r²SCAN predicts that Mn4FeGe [Cmmm] has a C11 of 243 GPa, a C12 of 86.2 GPa, a C13 of -1.6 GPa, a C22 of 118 GPa, a C23 of 88.8 GPa and a C33 of 246 GPa.
r²SCAN predicts that Ce3NiGe2 [Pnma] has a Ce 5d partial density of states at the Fermi level per eV per Ce atom of 0.39, a Ce 4f partial density of states at the Fermi level per eV per Ce atom of 1.02, a Ni 3d partial density of states at the Fermi level per eV per Ni atom of 0.27, a Ge 4s partial density of states at the Fermi level per eV per Ge atom of 0.006 and a Ge 4p partial density of states at the Fermi level per eV per Ge atom of 0.14.
r²SCAN predicts that TiCrCo [Imma] has a worst-axis ρ0λ of 12.6 ×10⁻¹⁶ Ω m².
r²SCAN predicts that NpBeAcN3 [P21/m] has a density of states at the Fermi level with spin-orbit coupling of 0.07 per eV per atom.
r²SCAN predicts that AgCu2Mg2Sc5 [P4/mbm] has an abs(CQ) for Cu of 7.37 MHz, a highest Cu NQR frequency of 3.94 MHz, a silver electric field gradient (Vzz) of 1.29 ×10²¹ V/m² and an Ag-site field-gradient asymmetry parameter of 0.00.
r2SCAN+U predicts that Mn6O5F7 [P1] has a Bader volume averaged over Mn sites of 8.3 Å³, a Bader volume averaged over O sites of 12.9 Å³ and a Bader volume averaged over F sites of 12.4 Å³.
r2SCAN+U+rVV10 gives VO(OH)2 [C2/c] a C44 of 65.0 GPa, a C55 of 57.1 GPa, a C66 of 70.9 GPa, a C15 of -7.6 GPa, a C25 of -6.3 GPa and a C35 of -39.7 GPa.
r2SCAN+rVV10 predicts that PbCl3 [Pmmn] has an ε2^inter(0.5 eV) of 0.00, an ε2^inter(0.75 eV) of 0.00, an ε2^inter(1 eV) of 0.00, an ε2^inter(1.25 eV) of 0.02, an ε2^inter(1.5 eV) of 0.08 and an ε2^inter(2 eV) of 0.19.